Computed values

With rVV10, we obtain for a neutral selenium vacancy (V_Se) (next to 2 Ni and 1 Rh) in trigonal RhNi₃Se₈ (P3̄m1, trigonal) (36-atom simulation cell) a density of states N(E) averaged over approximately EF ± 0.4 eV of 0.484 states/eV per atom.

With mBEEF, we obtain for TaW3Mo2 (P4/mmm) a density of states N(E) averaged over approximately EF ± 0.4 eV of 0.450 states/eV per atom.